Simulation summary

[HSE06] SZn [R3m], antimony on the sulfur site (site 1 of 3), 1-in-12 replacement: calculated maximum gap around the Fermi energy = 1.985 eV, calculated E_gap (HOMO-LUMO) = 0.000 eV [experimental value: undoped SZn (sphalerite, F-43m): band gap 3.7 eV (0 K)]
[LDA] NiSi, (001) film, ≈11 Å thick, Si → Al substitution at the outermost Si sites: density of states within about 0.2 eV of the Fermi energy = 0.360 states/eV per atom
[MS2] 1T-HfS2 [P-3m1], sheet, 1 layer: valence band maximum below the vacuum level = 6.63 eV
[LDA] Al3InN4(11-20) surface [P3m1], 8.0 Å thin film: EA = 4.21 eV